At the r²SCAN+D3(BJ) level, AgZnPO₄ (space group I-4) (-0.8% biaxial strain in the (001) plane) (remark: without LO-TO splitting) shows a highest Γ-point phonon frequency of 1028 1/cm.
At the HSE06 level, PdInBi (space group P6₃mc) (remark: without LO-TO splitting) shows a highest Γ-point phonon frequency of 150 1/cm.
According to HSEsol, Ti₂InSi (space group P4/mmm) has a DOS within ~0.2 eV of E_F of 0.323 states/eV per atom.
According to PBEsol, LaAu2ZnGe (space group I-4m2) (remark: without LO-TO splitting) has a highest Γ-point phonon frequency of 197 1/cm.
According to PET-OMAD-S (machine-learned potential), V₃MoSi₂ (space group Cmmm) (on the lattice of Ti3MoSi2) has a lowest optical-branch frequency at the BZ center (negative for an imaginary mode) of 129.2 1/cm.
According to r2SCAN, BaPdCdGa (space group R3m) (+2% uniaxial strain along [0001]) (remark: without LO-TO splitting) has a highest Γ-point phonon frequency of 170 1/cm.
According to MS2, ZrZnIn2 (space group P4/mmm) (at 1.5 GPa) has a calculated band gap of 0.00 eV.
According to r²SCAN+D3(BJ), Hf3TiN4Br4 (space group Pm) has a D_calc of 7.454 g/cm^3, an average nearest-neighbour interatomic distance of 2.316 Å, a cell parameter a of 6.165 Å, a cell length b of 3.566 Å, a unit-cell parameter c of 9.929 Å and a β angle of the conventional unit cell of 101.9 degrees.
According to HSE06, RbKAg2Se2 (space group P4mm) (remark: doubtful: it includes the strain energy of another functional's geometry) has an E_form of -0.76 eV/atom.
According to SevenNet-l3i5 (machine-learned potential), LaAg₂Al₂ (space group I4/mmm) has an atomic volume of 21.9 Å³/atom.
At the r2SCAN level, ZrTiZn₂Cu₂In₂ (space group P-4m2) shows an atomic volume of 16.4 Å³/atom.
According to PBEsol, B₄N₂PAs (space group P3m1) has an E_form of -0.16 eV/atom.